Computed values

1. MgCdZn2Te4 (space group P3m1): PBEsol (remark: doubtful) total (electronic + ionic) dielectric constant 11